Computed values

compound & symmetry & case & theory & remark & result \\
\hline
hydroxylated α-cristobalite SiO2(101) (single silanols, 4.9 OH/nm²) & - & Cl atom (bonded to 2 Al) of intact adsorbed [AlMe2Cl]2, surface concentration Γ = 0.61 nm⁻² & PBEsol ΔSCF on r2SCAN+rVV10 geometries & not checked against measurements; partly dissociated, with a bond stretched by over 18% & core-level Cl 2p3/2 binding-energy shift (relative to Cl bonded to 2 Al in gaseous [AlMe2Cl]2) -0.80 eV \\
O vacancy near the o-Hf0.5Zr0.5O2(100)/a-Al2O3 interface & - & 3-coordinated site (all Al) in amorphous Al2O3, 1.9 Å away from interface 2 & HSE06 hybrid DFT & one site in one model & net spin moment (charge state +1) 1 μB; shortest distance across the vacancy, Al-Al (charge state +1) 2.93 Å; largest Hirshfeld spin of one atom, on Al (charge state +1) 0.38 μB \\
Ge(110) with a single hydrogen atom chemisorbed on each first-layer germanium atom & - & etch step (*Ge)(*GeH)2GeH + Cl2(g) → (*Ge)(*GeH)GeHCl + *GeHCl (Cl2 breaking the Ge-Ge chain bond), 1.36 nm² surface cell & r2SCAN+rVV10 & - & length of the new Ge-Cl bond in the product (shorter of two) 2.19 Å; length of the new Ge-Cl bond in the product (longer of two) 2.19 Å \\
C_O with added H near the a-SiO2/a-InGaZnO4 interface & - & 2.2 angstroms inside the InGaZnO4 (amorphous) from interface 2 & HSE06 hybrid DFT & one site in one model; includes a wider rearrangement of the stack; an unsure charge correction; the passivant doesn't stay bonded at the defect; not checked against measurements & binding energy (positive if bound) relative to interstitial H 6.0 Å into the amorphous InGaZnO4 (Fermi level at the VBM of amorphous InGaZnO4) -0.43 eV; binding energy (positive if bound) relative to interstitial H 6.0 Å into the amorphous InGaZnO4 (Fermi level at mid-gap of amorphous InGaZnO4) -0.43 eV; binding energy (positive if bound) relative to interstitial H 6.0 Å into the amorphous InGaZnO4 (Fermi level at the CBM of amorphous InGaZnO4) -0.43 eV \\
ALD surface step RuF5* + B* → RuF4* + BF* on Ru(0001) with 23.6 nm⁻² of preadsorbed B & - & surface cell area 1.02 nm² & RPBE//rev-vdW-DF2 & the surface itself rearranges; the layer rearranges into a higher form than its reference, and a lower one may exist; an adsorbed state may be short-lived; it may split as it lands; the layer has a lower arrangement that the search missed; the search may have missed a lower arrangement of the layer; only an estimate, as no saddle converged; the top lies below the separated reactants or products & activation barrier from the separately adsorbed reactants -0.01 eV \\
AlN(0001) with 3/4 ML of F (1 ML = one per top-layer Al atom) & - & surface Al atom (bonded to F and 3 N; 1.7 Å below the adsorbate-free surface's top heavy atom) beside intact adsorbed acetic acid, surface concentration Γ = 1.00 nm⁻² & PBEsol ΔSCF on r2SCAN+rVV10 geometries & its lab check passed, but had no case like this; the slab has an unscreened polarization field; the slab's own field lowers the top's lines by roughly 0.55 eV against the substrate's; its calibration, in a metal, may not carry over; a bond of the surface opens & core-level Al 2p3/2 binding energy (from the vacuum level of the adsorbate-free surface, calibrated to one measured line) 79.57 eV \\
Hf(HF)(NH)* formation from Hf(NH2)F* on Hf/N-terminated HfN(100) & - & - & RPBE//rev-vdW-DF2 & the path's real top is probably higher; probably too high; only an estimate, as no saddle converged; a reactant or product has no intact minimum & activation barrier from the adsorbed reactant 2.64 eV \\
gaseous Ti(NCO)(NMe2)3 & - & name: tris(dimethylamido)(isocyanato)titanium & G0W0@ωB97X-D3(BJ)//ωB97X-D3(BJ) & not checked against measurements & binding energy of occupied level 7 (counted from the highest, with levels of like energy grouped) 14.6 eV; binding energy of occupied level 8 (counted from the highest, with levels of like energy grouped) 14.8 eV; binding energy of occupied level 9 (counted from the highest, with levels of like energy grouped) 15.0 eV; binding energy of occupied level 10 (counted from the highest, with levels of like energy grouped) 15.4 eV; binding energy of occupied level 11 (counted from the highest, with levels of like energy grouped) 15.7 eV; binding energy of occupied level 12 (counted from the highest, with levels of like energy grouped) 16.1 eV \\
a-Al2O3/a-In3GaZn2O8 stack & - & added S atom (bonded to 2 O at 1.64 to 1.66 Å with an angle of 98°; 1.3 Å into the amorphous In3GaZn2O8 from the interface) at an O vacancy with added S (charge +4; 1.3 Å into the amorphous In3GaZn2O8 from the interface) in a stack & HSE06 ΔSCF & atoms' shifts narrowly missed their lab check; one small model of the interface; includes a wider rearrangement of the stack; atoms move off their sites; the passivant doesn't stay bonded at the defect & core-level S 2p3/2 binding energy (from the valence band maximum of amorphous In3GaZn2O8, calibrated to one measured line) 163.68 eV \\
W substituting for Ru at the coincidence interface of RuAl(110) with Ta-terminated WC-type TaN(0001) & - & substituting on the most open Ru site, one solute atom per 1.51 nm², matched at 6:10 surface cells, rotated by 24.7°, TaN strained by 1.6% and -0.5% & r2SCAN meta-GGA & not checked against measurements; an idealized interface, with no sites tried inside the TaN & segregation energy from a substitutional site in bulk RuAl (negative if bound) 0.32 eV \\
reaction 2 Co(acac)2(g) + 7 Si2Cl6(g) → Co2Si(s) + 13 SiCl2(g) + 6 C2H2(g) + 8 CO(g) + 16 HCl(g) & - & acac: acetylacetonate & ωB97M(2) with measured sublimation enthalpies and rev-vdW-DF2's formation energy of the solid & the same calculation in ωB97M-V missed its lab check & reaction enthalpy at 298 K 51.54 eV \\
TiSi & Pnma & Ru on Ti's site & r2SCAN meta-GGA & - & Bader charge of Ru -0.58 e; magnetic moment of Ru 0 μB; relaxation volume -3.4 Å³; shortest Ru-Si distance 2.50 Å; shortest Ru-Ti distance 3.23 Å \\